Simulation summary

Hf₃RuPd₂ (P4/mmm, tetragonal) | DFT (r2SCAN) | formation energy: -0.69 eV per atom
Hg₃ZnS₄ (P4̄3m, cubic), V_S⁰ center, 32-atom cell, μ_i = μ_i(pure element) | PBEsol+D3 (remark: doubtful: it includes the strain energy of another functional's geometry) | formation energy: 2.48 eV
SiO₂, slab model of the (101̄1) surface, roughly 14 Å in thickness, outermost O sites occupied by S | DFT (PBEsol) | electron affinity: 5.22 eV
Ga₂NP (Cm, monoclinic), V_N⁰ center (site 2 of 3), cell size N_atoms = 24 | DFT (PBEsol) | density of states within about 0.4 eV of the Fermi level: 0.130 states/eV per atom